Simulation summary

Compound	Symmetry	Theory	Mean distance from Y to its 4 nearest neighbours [Å]
YBiO₂Se	Cmcm	HSE06	2.253